Simulation summary

crystal, space group, theory, calculated band-gap energy [eV], expt.
Li2SrSiO4, P3121, HSE06 hybrid DFT, 6.47, -
YAlGeO5, Pbam, HSE06 hybrid DFT, 6.04, -
BaGe7N10, Pc, HSE06 hybrid DFT, 3.85, -
KCu3TiSe4, P-43m, HSE06 hybrid DFT, 2.41, -
Cu3Se2, P-421m, r2SCAN meta-GGA, 0.00, -
TaWSi4, P4/mmm, r2SCAN meta-GGA, 0.00, -
sodalite-type Cd4Al6O12Te, -, DD-RSH-CAM with spin-orbit coupling, 5.19, -
Ba3TiO5, P4/ncc, r2SCAN meta-GGA, 3.35, -
Sr3Ga4O9, Cmm2, HSE06 hybrid DFT, 4.23, -
Ba6In2O, P21/c, HSE06 hybrid DFT, 0.00, -
Ba3Fe2O6, R-3, HSE06 hybrid DFT, 4.20, -
HgCd2Te3, Cc, B3LYP, 0.92, -
Ga2SiTe, P-4m2, DD-r2SCANH with spin-orbit coupling, 0.72, -
Hg4BeIn2Te8, I-4m2, HSE06 hybrid DFT, 1.15, -
ZnWN2, P63/mmc, G0W0 with spin-orbit coupling, 0.82, -
1T-PdSe2, P-3m1, HSE06 hybrid DFT, 0.00, "PdSe2 (distorted pyrite-type orthorhombic, Pbca): band gap = 0.4 eV"
KLuO2, R-3m, r2SCANh, 5.21, -
Mn5O8, C2/m, HSE06 hybrid DFT, 2.31, -
Zn2Si2AsP3, C2, G0W0 with spin-orbit coupling, 2.01, -
BeCdSi2Sb4, I-4, HSE06 hybrid DFT, 1.00, -
Bi2O3, P-421c, HSE06 hybrid DFT, 2.54, "band gap = 2.58 eV (β, tetragonal)"
MgCdZn2O4, I-42m, HSE06 hybrid DFT, 2.48, -
NaTaN2, I-42d, HSE06 hybrid DFT, 3.79, -
Mg2(BO3)F, Pnma, r2SCAN meta-GGA, 5.41, -